Computed values

AgIO3 in R3m, no. 160 was studied in SevenNet-0+D3(BJ) (machine-learned potential), where its lowest zone-center optical phonon frequency (negative if imaginary) equals -97.71 cm⁻¹.